DFT results

Ni3 Ru1 (Pmmn) | PBEsol | electronic density of states near the Fermi level (within about 0.2 eV): 1.791 states/eV per atom
α-gallium | PBE | electronic density of states near the Fermi level (within about 0.2 eV): 0.217 states/eV per atom | avg. Fermi velocity v_F: 7.881 10⁵ m/s
Pb2 W1 (P6_222), (0001) facet, thickness t = 7.6 Å | optB86b-vdW | electronic density of states near the Fermi level (within about 0.2 eV): 1.353 states/eV per atom
ScP (scandium phosphide), (001) surface slab, ~11 Å thick | PBE | electronic density of states near the Fermi level (within about 0.2 eV): 0.134 states/eV per atom
LaRu2As2 (I4/mmm) | PBE | electronic density of states near the Fermi level (within about 0.2 eV): 0.496 states/eV per atom
YPtZn (I4mm) | revPBE | electronic density of states near the Fermi level (within about 0.2 eV): 0.441 states/eV per atom | avg. Fermi velocity v_F: 5.231 10⁵ m/s
C11b niobium disilicide (I4/mmm), (001) facet, thickness t = 12.2 Å | LDA | electronic density of states near the Fermi level (within about 0.2 eV): 0.359 states/eV per atom
WMoSi4 (P4/mmm), (110) surface, 9.1 Å film | PBEsol | electronic density of states near the Fermi level (within about 0.2 eV): 0.477 states/eV per atom
NiPdSi2 (Pmn21), (100) surface, 5.1 Å film | PBEsol | electronic density of states near the Fermi level (within about 0.2 eV): 0.387 states/eV per atom
In (indium) (P6_3/mmc), (0001) facet, thickness t = 19.0 Å | PBEsol | electronic density of states near the Fermi level (within about 0.2 eV): 0.493 states/eV per atom
Ge1 Mn1 Sn1 (P4/nmm) | LDA (remark: not the ground state) | electronic density of states near the Fermi level (within about 0.2 eV): 0.960 states/eV per atom | spin polarization near E_F: -38.27 % | maximum spin magnetic moment on a single atom: 2.595 μ_B
Cu2 Sc1 Zr1 (P4/mmm), (110) facet, thickness t = 4.5 Å | r2SCAN | electronic density of states near the Fermi level (within about 0.2 eV): 1.207 states/eV per atom
Au1 Cu1 Pd1 Sn2 (P3m1) | r2SCAN | electronic density of states near the Fermi level (within about 0.2 eV): 0.325 states/eV per atom
Hf1 N3 Zr2 (I4/mmm) | PBE | electronic density of states near the Fermi level (within about 0.2 eV): 0.301 states/eV per atom
RhTe2 (rhodium ditelluride) (Pa-3), (001) facet, thickness t = 9.6 Å | PBEsol | electronic density of states near the Fermi level (within about 0.2 eV): 0.492 states/eV per atom
Hf3 S1 Se2 Te3 (Cm), freestanding sheet, 2 layers thick | PBE+D3(BJ) | electronic density of states near the Fermi level (within about 0.2 eV): 0.217 states/eV per atom
Pt1 Se2 Te2 V1 (Cm) | optB88-vdW | electronic density of states near the Fermi level (within about 0.2 eV): 0.475 states/eV per atom | spin polarization near E_F: 37.29 % | maximum spin magnetic moment on a single atom: 1.015 μ_B
C49 titanium disilicide, (001) facet, thickness t = 3.6 Å | PBEsol (remark: doubtful) | electronic density of states near the Fermi level (within about 0.2 eV): 0.673 states/eV per atom
Ca3 Hg2, (100) surface slab, ~8 Å thick, outermost Hg replaced by Ag | PBEsol (remark: doubtful) | electronic density of states near the Fermi level (within about 0.2 eV): 0.792 states/eV per atom
3R-NbS2 (R3m) | r2SCAN | electronic density of states near the Fermi level (within about 0.2 eV): 0.834 states/eV per atom | avg. Fermi velocity v_F: 2.497 10⁵ m/s
Sb1 Te4 V1 (Pmn2_1), (100) facet, thickness t = 7.2 Å | PBE | electronic density of states near the Fermi level (within about 0.2 eV): 0.585 states/eV per atom
corundum-type Ti2O3 (R-3c), (0001) surface, 6.9 Å film | PBE | electronic density of states near the Fermi level (within about 0.2 eV): 1.225 states/eV per atom
NiAl (nickel monoaluminide) (R-3m), (11-20) facet, thickness t = 9.5 Å | PBEsol | electronic density of states near the Fermi level (within about 0.2 eV): 0.588 states/eV per atom
Ag1 Cd1 Li2 (F-43m), (110) facet, thickness t = 9.1 Å | PBEsol | electronic density of states near the Fermi level (within about 0.2 eV): 0.533 states/eV per atom
Ni3Sn (P63/mmc), (0001) surface, 4.3 Å film | PBEsol | electronic density of states near the Fermi level (within about 0.2 eV): 1.462 states/eV per atom
Ge2 Mo1 Si4 W2 (Fmm2), (100) facet, thickness t = 9.2 Å | PBEsol | electronic density of states near the Fermi level (within about 0.2 eV): 0.591 states/eV per atom
Pd (palladium) (Fm-3m), (001) facet, thickness t = 5.8 Å | PW91 | electronic density of states near the Fermi level (within about 0.2 eV): 2.202 states/eV per atom
C1 N2 Ti2 Zr1 (P3m1) | r2SCAN | electronic density of states near the Fermi level (within about 0.2 eV): 0.358 states/eV per atom
WMoTe4 (Pmn21), sheet, 1 layer | rev-vdW-DF2 | electronic density of states near the Fermi level (within about 0.2 eV): 0.165 states/eV per atom
ZnAg3 (P63/mmc), (0001) surface, 11.6 Å film | PBEsol+D3(BJ) (remark: doubtful) | electronic density of states near the Fermi level (within about 0.2 eV): 0.364 states/eV per atom
Hf1 Ti3 (Imm2), (100) facet, thickness t = 7.5 Å | PBEsol | electronic density of states near the Fermi level (within about 0.2 eV): 1.150 states/eV per atom
CdSe (cadmium selenide) (Fm-3m), (110) facet, thickness t = 12.0 Å | RPBE | electronic density of states near the Fermi level (within about 0.2 eV): 0.109 states/eV per atom